First-principles data

Compound & System & Method & Remark & Bond dissociation energy at 0 K [eV] \\
\hline
gas-phase dissociation GaCl2(hfac) → GaCl2 + hfac & hfac: hexafluoroacetylacetonato & PBE0-D3(BJ)//ωB97X-D3(BJ) & not checked against measurements & 4.30 \\
the gas-phase dissociation ScCl2(NMe2) → ScCl(NMe2) + Cl & - & CCSD(T)//ωB97X-D3(BJ) & not checked against measurements & 5.44 \\
gas-phase dissociation CoCp(NCMe) → CoCp + MeCN & NCMe: acetonitrile & ωB97M-V//ωB97X-D3(BJ) & not checked against measurements; a ground state's spin is unsure & 1.36 \\
the gas-phase dissociation MoCl3(OEt) → MoCl3 + OEt & - & CCSD(T)//ωB97X-D3(BJ) & not checked against measurements; a structure keeps a stray imaginary mode & 3.39 \\